D022 TaPd3 (I4/mmm), (100) surface, 3.9 Å film by DFT (LDA) => near-Fermi-level density of states (DOS, window half-width ≈ 0.2 eV) 1.168 states/eV per atom
MoReS2Se2 (Cm) by PBE+D3(BJ) => near-Fermi-level density of states (DOS, window half-width ≈ 0.2 eV) 0.417 states/eV per atom
RuIr(11-20) (#166), 8.1 Å thick film by DFT (PBE) => near-Fermi-level density of states (DOS, window half-width ≈ 0.2 eV) 1.357 states/eV per atom
AuZnGa, (10-10)-oriented film, ~12 Å thick, indexed on the ordered crystal's axes, outermost Au replaced by Ag by vdW-DF2 => near-Fermi-level density of states (DOS, window half-width ≈ 0.2 eV) 0.336 states/eV per atom
NbIr3(111) (#221), 6.8 Å thick film by DFT (PBE) => near-Fermi-level density of states (DOS, window half-width ≈ 0.2 eV) 0.850 states/eV per atom
NiZnSn2, (10-10)-oriented film, with a thickness of about 7 Å by vdW-DF-C09 => near-Fermi-level density of states (DOS, window half-width ≈ 0.2 eV) 0.617 states/eV per atom
HfTa2Si6(001) (#21), 19.9 Å thick film by DFT (r2SCAN) => near-Fermi-level density of states (DOS, window half-width ≈ 0.2 eV) 0.382 states/eV per atom
CdNiSe2(11-20) (#160), 6.1 Å thick film by DFT (r2SCAN) => near-Fermi-level density of states (DOS, window half-width ≈ 0.2 eV) 0.519 states/eV per atom, spin polarisation of the electronic states near the Fermi level 38.26 %, maximum atom-resolved spin moment 1.052 μB
AgAuCuSn (P3m1) by DFT (r2SCAN) => near-Fermi-level density of states (DOS, window half-width ≈ 0.2 eV) 0.364 states/eV per atom, mean Fermi speed 9.681 10⁵ m/s
Tb3Al (Pm-3m) by DFT (PBE) => near-Fermi-level density of states (DOS, window half-width ≈ 0.2 eV) 4.191 states/eV per atom, mean Fermi speed 0.785 10⁵ m/s, spin polarisation of the electronic states near the Fermi level -72.32 %, maximum atom-resolved spin moment 5.741 μB
CoPd, (001) film, about 9 Å thick ({311} on the underlying cubic axes), with Ir for the outermost Pd by DFT (PBE) => near-Fermi-level density of states (DOS, window half-width ≈ 0.2 eV) 1.366 states/eV per atom, spin polarisation of the electronic states near the Fermi level -41.44 %, maximum atom-resolved spin moment 1.872 μB
Ni, (110)-oriented film, around 9 angstroms thick, outermost nickel swapped out for platinum by DFT (PBEsol) => near-Fermi-level density of states (DOS, window half-width ≈ 0.2 eV) 1.766 states/eV per atom, spin polarisation of the electronic states near the Fermi level -59.89 %, maximum atom-resolved spin moment 0.765 μB
CaF2-type CoSi2 by RPBE => near-Fermi-level density of states (DOS, window half-width ≈ 0.2 eV) 0.339 states/eV per atom, mean Fermi speed 7.493 10⁵ m/s
MgIn2(010) (#12), 10.8 Å thick film by r2SCAN+D3(BJ) => near-Fermi-level density of states (DOS, window half-width ≈ 0.2 eV) 0.406 states/eV per atom
B19 TiPt(100) (#51), 11.6 Å thick film by DFT (PBEsol) => near-Fermi-level density of states (DOS, window half-width ≈ 0.2 eV) 1.158 states/eV per atom
L12-ordered Fe3Pt(111), 6.4 Å thick film by DFT (r2SCAN) => near-Fermi-level density of states (DOS, window half-width ≈ 0.2 eV) 1.051 states/eV per atom, spin polarisation of the electronic states near the Fermi level -83.85 %, maximum atom-resolved spin moment 3.067 μB
CSi7 (R3m), (11-20) surface, 5.5 Å film by DFT (PBEsol) => near-Fermi-level density of states (DOS, window half-width ≈ 0.2 eV) 0.233 states/eV per atom
InBi (P4/nmm) by PW91 (remark: doubtful) => near-Fermi-level density of states (DOS, window half-width ≈ 0.2 eV) 0.283 states/eV per atom
CoCuAl2 (P4/mmm), (110) surface, 8.2 Å film by DFT (r2SCAN) => near-Fermi-level density of states (DOS, window half-width ≈ 0.2 eV) 0.348 states/eV per atom, spin polarisation of the electronic states near the Fermi level 5.80 %, maximum atom-resolved spin moment 1.211 μB
ZrTiTe4 (#10), 2D form, 3-layer by DFT (LDA) (remark: doubtful: the k-mesh, or the interpolation on it, may be too coarse) => near-Fermi-level density of states (DOS, window half-width ≈ 0.2 eV) 0.361 states/eV per atom
HfZrCN(11-20) (#160), 9.7 Å thick film by rev-vdW-DF2 => near-Fermi-level density of states (DOS, window half-width ≈ 0.2 eV) 0.380 states/eV per atom
RhCuAl4(100) (#97), 9.0 Å thick film by DFT (PBE) (remark: doubtful) => near-Fermi-level density of states (DOS, window half-width ≈ 0.2 eV) 0.396 states/eV per atom
Ta2AsP, (010) film, about 8 Å thick ({100} on the underlying tetragonal axes), with Sb for the outermost As by DFT (LDA) => near-Fermi-level density of states (DOS, window half-width ≈ 0.2 eV) 0.599 states/eV per atom
BaRhAgAs2(100) (#119), 4.4 Å thick film by DFT (PBEsol) => near-Fermi-level density of states (DOS, window half-width ≈ 0.2 eV) 0.553 states/eV per atom